Formula	System	Functional	Remark	Result
clean Ir(111)	reaction C5H5* + H* → CpH (ligand's removal by adsorbed hydrogen; following CpH → C5H5* + H*), 1.02 nm² simulation cell	r2SCAN+rVV10	not checked against measurements	activation barrier 0.88 eV; reverse barrier (from the adsorbed products) 0.27 eV; overall barrier (largest rise from any state to a later one, desorption included) 2.95 eV
AlN(10-10), with one NH2 on each top Al and one H on each top N	band of the scissor of NH2 bonded to Al and Hf (one mode per cell) at the reacting site after the step N-H* + Hf(NEtMe)4 → N-Hf(NEtMe)3* + HNEtMe, 0.9 nm² cell	r2SCAN+rVV10	noisy force constants; the product may have lower forms	harmonic wavenumber 1579 cm-1; harmonic wavenumber with D in place of H 1156 cm-1
gas-phase dissociative electron attachment e⁻ + BMe(NH2)2 → B(NH2)2⁻ + CH3	-	B2GP-PLYP-D3(BJ)//ωB97X-D3(BJ)	not checked against measurements	thermochemical threshold energy at 0 K 4.41 eV
low-density a-InGaZnO₄ (ρ = 5.53 g/cm³)	Ga atom (bonded to 4 O; 2.48 Å from the defect) at an O vacancy (charge +2; the missing O was bonded to 1 In and 2 Ga; nearest metals In at 2.3 Å, Ga at 2.5 Å, Zn at 2.9 Å, Ga at 3.1 Å and Ga at 3.5 Å)	LAK on r2SCAN geometries	such values missed their lab check; a learned potential made the glass	quadrupole coupling C_Q of ⁷¹Ga 19.4 MHz
clean Ru(0001)	reaction Hf(MeCp)2Me(OMe) → Hf(MeCp)2(OMe)* + Me* (Hf(MeCp)2Me(OMe) = methoxo(methyl)bis(methylcyclopentadienyl)hafnium) at a full inhibitor layer of butanethiol (bound by BuSH → C4H9S* + ½ H2; 5.7 per nm²), less one molecule per cell,, 1.57 nm² periodic slab model	r2SCAN+rVV10	not checked against measurements; from a constrained structure, not a true saddle	transition-state energy (relative to the separated reactants) 1.67 eV; activation barrier (from the adsorbed state) 2.44 eV; shift of the transition-state energy by the inhibitor (inhibited less uninhibited surface, each at its best site) 3.38 eV
a single Cu adatom on bare monoclinic HfO2(-111)	-	HSE06//r2SCAN+rVV10	the same calculation in r2SCAN+rVV10 missed its lab check on barriers	hopping diffusion barrier in the easiest direction 0.672 eV
Si₀.₅Ge₀.₅(100)-2×1 with 1 ML of H (one on every dimer atom)	C atom (in C7H7O; bonded to 2 H, O and C) of reacted benzaldehyde (turned into C7H7O (with H from the slab, on Si)), areal coverage of 0.82 per square nanometer	r2SCAN ΔSCF on r2SCAN+rVV10 geometries	not checked against measurements; one random arrangement of the alloy; other products may be lower	core-level C 1s binding-energy shift (relative to C bonded to H, O and C in gaseous benzaldehyde) -1.92 eV; initial-state part of the C 1s shift (relative to C bonded to H, O and C in gaseous benzaldehyde) -0.39 eV; final-state (screening) part of the C 1s shift (relative to C bonded to H, O and C in gaseous benzaldehyde) -1.53 eV
the reaction Rh(CH2CHCH2)2* + H* → Rh(CH2CHCH2)* + CH3CHCH2* on Rh(211)	-	optB88-vdW//rev-vdW-DF2	the same calculation in rev-vdW-DF2 missed its lab check; the saddle is only one stage's, and another may be higher; DFT didn't follow the whole path; an earlier saddle may be higher	activation barrier from the separately adsorbed reactants 0.88 eV